Computed values

tetragonal Ti3NbRu4(110) surface (P4/mmm, no. 123), 8.7 Å slab / HSE06 / calculated band gap 0.00 eV
Pd4NiAlP (P4/mmm), Cu substituting for Pd, 1 in 16 / BEEF-vdW (remark: doubtful: it includes the strain energy of another functional's geometry) / substitution energy 0.73 eV
Sr2TiSnO6 (Fm-3m) / rigid-ion Morse (force field) / shear modulus (Hill average) 93.04 GPa / Young's modulus (Hill average) 234.3 GPa / Poisson's ratio (Hill average) 0.259 / longitudinal speed of sound in a polycrystal 7.078 km/s / transverse speed of sound in a polycrystal 4.037 km/s / elastic Debye temperature 572.0 K
trigonal Ca2Au2PSb (P3m1, no. 156) / r²SCAN (remark: doubtful) / density of states within about 0.4 eV of the Fermi level 0.237 states/eV per atom
trigonal CsMnO6At (P312, no. 149) / SOGGA (remark: doubtful: the moment doesn't fit the electron count, so bands are partly filled on this k-mesh) / calculated widest gap near the Fermi level 0.623 eV / calculated gap between filled and empty levels 0.000 eV
L12 VCo3 / r²SCAN / density of states within about 0.4 eV of the Fermi level 0.795 states/eV per atom
orthorhombic Y2IrRh3Ge4 (C222, no. 21), bismuth at the germanium position (Bi(Ge)) (next to 1 Ge and 4 Rh), site fraction 1/12 / HSEsol / density of states within about 0.4 eV of the Fermi level 0.312 states/eV per atom
tetragonal HfNbO4 (P-42_1m, no. 113), neutral niobium-site vacancy (V(Nb)), pure-element reservoirs, 24-atom supercell / r²SCAN (remark: doubtful: a missing or small moment may come from starting with too little spin, or none) / formation energy 4.44 eV